rev-vdW-DF2 run on Mo((CH3)3CN)(N(CH3)2)2 adsorbed on Mo(321) finished: shortest Mo_ads–Mo_surf distance = 2.63 Å, smallest bond length between N of the adsorbate and Mo of the surface = 2.08 Å, longest C–C bond in the adsorbed species = 1.54 Å, r_max(Mo–N), adsorbate-internal bonds = 2.20 Å, r_max(C–N), adsorbate-internal bonds = 1.50 Å